Calculated properties

We ran PBEsol on bismuth on the tin site (Bi_Sn) (next to 2 Ag, 6 Cu and 4 Ni) in Ni4AgCu4Sn3 [Cm, No. 8] (site fraction 1/9) and found that its substitution energy E_sub is 1.13 eV.
We ran r2SCAN on ZrFeNi3Pd [R3m, No. 160] and found that its magnetization M is 0.67 μB per atom.
We ran HSE06 on lead on the sodium site (Pb_Na) in NaAg3ZrSe4 [P-43m, No. 215] (site fraction 1/4) and found that its computed largest eigenvalue gap in the neighborhood of the Fermi level is 2.249 eV and its computed energy gap between occupied and unoccupied states is 0.000 eV.
We ran r²SCAN+rVV10 on the (100) facet of Pb3SnSe4 [I4/mmm, No. 139] (film thickness 15.2 Å) and found that its IP is 4.15 eV.
When a neutral palladium-on-niobium antisite (Pd_Nb) (site 2 of 4) in Nb4IrPd3Si4 [Pm, No. 6] (24-atom simulation cell, with respect to the elemental phases) is calculated with HSE06 (remark: doubtful: it includes the strain energy of another functional's geometry), the E_form is 0.86 eV.
We ran optB88-vdW on In substituting for Si in Zr2Si2TeSe [P4mm] (1 in 8) and found that its average DOS within approximately ±0.4 eV of the Fermi level is 0.256 states/eV per atom.
When S substituting for O in Hf2Zr2C3O [R-3m] (1 in 4) is calculated with MACE-MPA-0 (machine-learned potential), the substitution energy E_sub is 2.74 eV.
We ran HSE06 on the (010) facet of NbSi2C3 [Imm2, No. 44] (film thickness 9.7 Å) and found that its computed E_gap is 0.00 eV.